Calculations on Li₃MoBr₈ (P2) with r²SCAN+U+rVV10 yield a magnetic moment on the molybdenum atom of 1.58 μB.